Computed values

When trigonal K3NaCr2O8 (-3% uniaxial strain along [0001], other dimensions held) is calculated with hybrid DFT (HSE06), the computed min. direct gap is 4.297 eV.
We ran RPBE on BaPb3Al2Nb2O12 (space group I4mm) and found that its computed min. direct gap is 1.119 eV.
When Ba2SrTi3O9 (space group Cmmm) (+2.4% uniaxial strain along [100], other dimensions held) is calculated with LAK, the computed min. direct gap is 2.471 eV.
When willemite-II silicon nitride is calculated with PBE+D3, the computed min. direct gap is 4.257 eV. In the lab, Si3N4 (γ, spinel, Fd-3m) shows a band gap of 5.05 eV.